First-principles data

We ran DFT-r2SCAN on Al₃MgGeN₅ (space group C222₁) and found that its hydrostatic piezoelectric coefficient is 0.0 pC/N, its largest piezoelectric shear coefficient is 3.9 pC/N and its largest coupling of a shear thickness vibration is 2.5 %.

We ran DFT-r2SCAN on Zn(OH)₂·H₂O (space group P1) and found that its hydrostatic piezoelectric coefficient is 11.2 pC/N, its largest piezoelectric shear coefficient is 26.6 pC/N and its largest coupling of a shear thickness vibration is 12.3 %.